1. Li2CdTiO4 (I-4, tetragonal): DFT (PBEsol) static dielectric constant κ 8.4
2. YCu4Zn2 (I4/mmm), +1.5% biaxial strain in the (001) plane: BLYP N(E) within ~0.2 eV of EF 0.458 states/eV per atom